Calculated properties

Antisite Al on the N sublattice in wurtzite AlN (charge +1, spin 3/2, about C3v symmetry, nucleus: Al with 4 Al at 2.37 to 2.39 Å, part of the defect and with the most spin) was studied in HSE (remark: the isotropic part lacks core polarization), where its ²⁷Al Fermi contact coupling A_iso equals 62.7 MHz and its axial hyperfine coupling constant b of ²⁷Al with A∥ = a + 2b equals -0.64 MHz.
A Ge atom (bonded to 4 Si at 2.35 to 2.37 Å; 2.8 Å into the Si0.75Ge0.25 from the interface) in a stack of Si0.75Ge0.25(110)/SiO2 heterostructure with the Si0.75Ge0.25 epitaxially strained to Si was studied in r2SCAN ΔSCF on HSE06 geometries (remark: atoms' shifts narrowly missed their lab check; one small model of the interface), where its Ge 2p binding energy shift relative to the average inside the Si0.75Ge0.25 layer equals -0.11 eV.
Within rev-vdW-DF2, SiClN(CH3)2 bound to the silicon-terminated (10-11) face of hexagonal-phase MoSi2 is found to have a q_ads (Bader) of -0.43 e, a change in work function due to adsorption of one adsorbate per 1.07 nm² of -0.63 eV and a largest harmonic frequency of the adsorbed species of 3029 cm-1.
the gas-phase dissociative electron attachment e⁻ + AsH(OMe) → AsH⁻ + OCH3 was studied in CCSD(T)//ωB97X-D3(BJ) (remark: not checked against measurements), where its thermodynamic energy threshold E_thr at 0 K equals 1.76 eV.
the gas-phase reaction CuF → Cu + F was studied in PBE0-D3(BJ), where its interatomic distance from copper to the fluorine atom of the leaving ligand in the reactant equals 1.744 Å, its total bond order to the leaving ligand (Wiberg-Mayer analysis) equals 0.54, its k_rel (relaxed force constant) of the bond undergoing dissociation equals 330 N/m, its QTAIM charge of the leaving ligand in the reactant equals -0.69 e and its ΔE_elec for dissociation into unrelaxed fragments equals 389 kJ/mol.
TaN in P-62m was studied in r2SCAN + Boltzmann transport with electron-phonon scattering (remark: this method missed its lab check on Hall coefficients for a constant mean free path), where its initial slope dρ_H/dB of the ordinary Hall resistivity for B ∥ a at 295 K (negative if electron-like) equals 4.66 ×10⁻¹⁰ m³/C, its low-field ordinary Hall coefficient RH at 295 K for B ∥ c equals -5.29 ×10⁻¹⁰ m³/C, its ordinary Hall coefficient R0 in the weak-field limit at 295 K, averaged over directions (negative for electron-like carriers) equals 1.34 ×10⁻¹⁰ m³/C and its 295 K Hall mobility calculated from directional means (phonon scattering only) equals 12 cm²/(V s).
An O atom (in Cl3MoO; bonded to Mo, and to Al of the surface) of reacted MoOCl4 (split into Cl3MoO (on Al and Ru) and Cl (on Al and Ru)) on clean RuAl(110) slab (θ = 1.00 nm⁻²) was studied in r2SCAN ΔSCF on r2SCAN+rVV10 geometries (remark: not checked against measurements; other products may be lower), where its O 1s XPS chemical shift referenced to O bonded to Mo in the free MoOCl4 molecule after addition of the adsorbate-free surface's work function equals -4.41 eV, its O 1s initial-state shift vs. Mo-bound O in MoOCl4(g), adsorbate-free surface work function added equals -1.89 eV and its final-state effect on the O 1s core-electron binding energy shift from O bonded to Mo in gaseous MoOCl4, with energy scales aligned by adding the adsorbate-free surface's work function equals -2.52 eV.
Within transition-state theory on CCSD(T)//PBE0-D3(BJ), the gas-phase reaction AlH2(OiPr) → AlH + iPrOH (remark: not checked against measurements) is found to have a base-10 logarithm of the high-pressure limiting rate constant (in s⁻¹) at 200 °C of -19.3, a base-10 logarithm of the high-pressure limiting rate constant (in s⁻¹) at 300 °C of -13.5 and a base-10 logarithm of the high-pressure limiting rate constant (in s⁻¹) at 400 °C of -9.5.
Within scalar-relativistic MP2, an isolated system of one neutral chromium atom and one neutral bromine atom (lowest state found, impact parameter b = 0, vs. Ecm) (remark: not checked against measurements; less sure, as one determinant describes the pair poorly) is found to have a minimum approach distance at an energy of 100 eV of 1.028 Å.
tetragonal P42/nmc Hf0.5Zr0.5O2 with Yb substituting 12.5% of the cation sites and charge-compensating vacancies on 3.12% of the O sites (zero stress, one Hf14Zr14Yb4O62 special quasirandom structure (SQS)) was studied in GGA-PBEsol (remark: not checked against measurements), where its shortest pseudocubic lattice parameter equals 5.093 Å, its intermediate axis length of the pseudocubic unit cell equals 5.095 Å and its longest pseudocubic lattice constant equals 5.121 Å.
Within r²SCAN, a Ga atom (bonded to 4 O; to 5 O without the defect; 3.55 Å from the defect) at an O vacancy holding one H (charge -1; as H on metal; the missing O was bonded to 2 Ga and 1 Zn; nearest metals Zn at 1.6 Å, Ga at 1.8 Å, Ga at 1.9 Å, Zn at 3.2 Å and In at 3.3 Å) in InGaZnO4 with an amorphous structure (remark: such values missed their lab check; a learned potential made the glass; it may ionize in a larger cell; metals trap two of the electrons, and in HSE06 such forms are almost never as stable as charge +1) is found to have a NQCC C_Q for Ga-71 of 24.4 MHz and an EFG asymmetry parameter η of 0.29.
the reaction CH3NH2* → CH3* + NH2* on Si/Ti-terminated C54-TiSi2(131) (axes a < b < c) was studied in rev-vdW-DF2 (remark: not checked against measurements), where its energy change of the surface reaction, each species adsorbed on its own equals -0.39 eV.
Within harmonic transition-state theory on optB88-vdW//rev-vdW-DF2, the reaction RhCl(PF3)* → Rh(PF3)* + Cl* on Rh(211) (remark: the same calculation in rev-vdW-DF2 missed its lab check on barriers) is found to have a log10(k1/s⁻¹), forward step, T = 200 °C of 12.4, a log10(k1/s⁻¹), forward step, T = 300 °C of 12.4, a log10(k1/s⁻¹), forward step, T = 400 °C of 12.4 and a log10 of the backward rate constant in site⁻¹ s⁻¹ at 300 °C and unit coverages of 10.9.
the second transition state in the aqueous cleavage of the Si-Si bond of Si(OH)2-Si on an edge of a ten-atom cage cut from silicon and capped with H, as on a (100) face (a cluster model of silicon) by HF2⁻ (3 further explicit waters, etchant at 1 mol/L, associative path; at this point: Si-Si breaks) was studied in ωB97M-V/SMD//B3LYP-D4, where its Wiberg index of the scissile Si–Si bond to the leaving group equals 0.35, its partial charge on the central Si from IAO population analysis equals 1.45 e and its net atomic charge of the leaving Si from IAO population analysis equals -0.36 e.
an O vacancy near the interface of amorphous HfO2 on monolayer WSe2 (3-coordinated site (all Hf) in amorphous HfO2, 1.5 Å away from interface 2) was studied in HSE06+D3(BJ) (remark: one site in one model; one charge is only metastable; a nearby site is lower; a lower state of another sort isn't counted; a lower structure may be missing; this method missed its lab check), where its E(+2/+1) − Ev, 1L-WSe2 equals 1.81 eV, its transition level below conduction band of monolayer WSe2 (+2/+1) equals -0.06 eV, its Et − Ev (+2/+1), a-HfO2 equals 4.10 eV and its separation between the amorphous HfO2 conduction-band edge and the +2/+1 trap level, EC − Et equals 1.46 eV.
the reaction CH2C(O)CHC(CH2)O* + O* → CH2C(O)CHC(CH)O* + OH* on Ru(10-11) was studied in r2SCAN+rVV10//rev-vdW-DF2 (remark: the same calculation in rev-vdW-DF2 missed its lab check), where its energy barrier measured from the isolated adsorbed reactants equals 1.86 eV.